C at the coincidence-site interface formed by Ru(0001) and wurtzite-type AlN(000-1) with N termination, area per solute 0.76 nm², supercell with 4:3 surface cells, rotation angle 30°, in-plane strains in AlN of 0.5% and 0.5%; r2SCAN meta-GGA (remark: not checked against measurements; an idealized interface, with no sites tried inside the AlN); energy change on moving the solute from an interstitial site in bulk Ru to the most stable segregation site -0.72 eV
H at the (10-13)[1-210] symmetric tilt grain boundary in hcp Ru, most stable interstitial site, one solute atom per 0.67 nm²; r2SCAN meta-GGA (remark: this method missed its lab check); solute trapping energy relative to an interstitial site in bulk Ru, negative if trapped -0.24 eV
H at the Ru(0001)/TiN(111) coincidence interface with N-terminated TiN, most stable interstitial configuration, interfacial area of 1.01 nm² per solute, 16:13 surface-cell matching, rotated 13.9°, strains of 0.3% and 0.3% applied to TiN; r2SCAN meta-GGA (remark: not checked against measurements; an idealized interface, with no sites tried inside the TiN); solute trapping energy relative to an interstitial site in bulk Ru, negative if trapped 0.09 eV
H at the Ru(0001)/β-Si3N4(0001) coincidence interface, most stable interstitial configuration, interfacial area of 1.58 nm² per solute, 25:3 surface-cell matching, rotated 30°, strains of 2.6% and 2.6% applied to Si3N4; r2SCAN meta-GGA (remark: not checked against measurements; an idealized interface, with no sites tried inside the Si3N4); solute trapping energy relative to an interstitial site in bulk Ru, negative if trapped -0.70 eV